Computed values

GeO₃Zn (#15); DFT-PBEsol; D_calc 5.537 g cm⁻³; ⟨d_NN⟩ 1.807 Å; unit-cell edge length a 9.727 Å; cell parameter along the b axis 9.056 Å; c-axis lattice parameter 5.190 Å; β (conventional cell) 102.6 degrees
As₂Ga₆PSb₃ (#157); DFT (r2SCAN); D_calc 5.274 g cm⁻³; ⟨d_NN⟩ 2.473 Å; unit-cell edge length a 7.162 Å; c-axis lattice parameter 6.836 Å; avg. distance from As to its 4 NNs 2.517 Å; avg. distance from P to its 4 NNs 2.424 Å
MnNiTi2O6 (R3); DFT-PBEsol (remark: not the ground state); D_calc 4.992 g cm⁻³; ⟨d_NN⟩ 1.914 Å; unit-cell edge length a 5.042 Å; c-axis lattice parameter 13.84 Å; avg. distance from Ni to its 6 NNs 2.053 Å; avg. distance from Mn to its 6 NNs 2.115 Å
O₈Si₃Ti (#81); DFT-PBEsol; D_calc 2.069 g cm⁻³; ⟨d_NN⟩ 1.638 Å; unit-cell edge length a 5.213 Å; c-axis lattice parameter 7.682 Å; avg. distance from Si to its 4 NNs 1.625 Å; avg. distance from Ti to its 4 NNs 1.794 Å